DFT results

According to transition-state theory on ωB97M-V//r2SCAN+rVV10, the reaction O-H* + HfCp(OMe)3 → O-Hf(C5H5)(OMe)2* + MeOH (HfCp(OMe)3 = (cyclopentadienyl)trimethoxohafnium) at a full inhibitor layer of aniline (bound by aniline + OH* → C6H6N* + H2O; 4.2 per nm²), less one molecule per cell, on OH-terminated amorphous HfO2 (6.7 OH nm⁻²) (1.19 nm² cell, gas at 10 Pa) (remark: not checked against measurements; from a constrained structure, not a true saddle; one patch of a glass that a learned potential made; the top may be a constrained point on the way into the layer; with estimated vibrations) has a Arrhenius activation energy of the reaction from the adsorbed state (250 °C) of 0.67 eV, a log10 of the rate constant of the reaction from the adsorbed state in s⁻¹ (250 °C) of 5.6, a log10 of the reverse rate constant in s⁻¹ (250 °C) of 3.0 and a log10 of the reaction probability per collision (250 °C) of -2.9.